DFT results

Pu3Br7F (Cm) by DFT-HSE06 -> calculated VBM–CBM gap 0.2 eV
P-phase NaNbO3 (Pbcm, no. 57) by r2SCAN shifted to the HSE06 gap -> energy at which direct absorption first reaches 1 per micrometre 4.26 eV, calculated E_onset − Eg 0.39 eV, energy at which direct absorption first reaches 10 per micrometre 4.50 eV, coefficient of direct absorption for 589 nm light 0.00 per μm, ideal solar conversion efficiency of a 0.5 micron thick PV cell without phonon-assisted absorption 0.0 %
Ca2Pt3Al9 (Cmcm, no. 63) by DFT-r2SCAN -> ΔHf -0.9 eV atom⁻¹
Ba3InO (Pm-3m, no. 221) by r2SCAN+rVV10 -> electric field gradient Vzz at Ba -13.8 ×10²¹ V/m², (Vxx − Vyy)/Vzz at the Ba site 0.00, absolute value of eQV_zz/h at the barium nucleus 78.9 MHz, highest nuclear quadrupole resonance frequency of barium 39.4 MHz, electric field gradient Vzz at In 0.00 ×10²¹ V/m², electric field gradient Vzz at O 0.00 ×10²¹ V/m²